Simulation summary

At the LDA level, CoNiSi4 in C2/m, no. 12 (+3% biaxial strain in the (001) plane) (remark: doubtful: the average over energy may be far from the value at the Fermi level itself, and can even change the other way) shows a DOS near EF (about ±0.4 eV) of 0.204 states/eV per atom.
According to r2SCAN, TaTi2SnSe8 in P2/m (at 4 GPa) (remark: doubtful) has a DOS near EF (about ±0.4 eV) of 0.298 states/eV per atom.